Calculated properties

Q: What does LDA give for ordered Ge0.5Sn0.5O (space group P4/nmm)?
A: The E_f is -1.30 eV/atom.

Task: estimate the SevenNet-0 (machine-learned potential) result for Fe2Pt3PdNi2 (space group Pmm2).
Answer: E_f -0.09 eV/atom

Task: estimate the r2SCAN result for Nb4Hf2C3 (space group C2/m).
Answer: E_f -0.66 eV/atom

Q: What does PBEsol give for PbZn2PAs (space group P4mm)?
A: The E_f is 0.05 eV/atom.

Q: What does PBE+U give for NaFeP3O9 (space group P-6c2)?
A: The E_f is -2.54 eV/atom.

Q: What does r2SCAN give for WTa3N2 (space group Imm2)?
A: The E_f is -0.78 eV/atom.

Q: What does MACE-MPA-0 (machine-learned potential) give for ordered NbS1.5Se0.25Te0.25 (space group P3m1) (remark: doubtful: it includes the strain energy of another functional's geometry)?
A: The E_f is -0.90 eV/atom.

Q: What does MACE-MPA-0 (machine-learned potential) give for Fe5Co4Mn (space group P4/mmm)?
A: The E_f is -0.02 eV/atom.